{"compound": "GaAs (gallium arsenide)", "system": "Ga_As-Ga_As pair, charge 0, spin 1, about Cs symmetry, nucleus: As with 4 Ga at 2.44 to 2.46 Å, 4.11 Å from the atom with the most spin, mean of 2 alike", "method": "DD-PBE0 on HSE06 geometries", "remark": "the ground state is unsure", "eQV_zz/h at the ⁷⁵As nucleus [MHz]": 14.8, "integrated spin magnetization in the atom's Voronoi volume [electrons]": 0.038}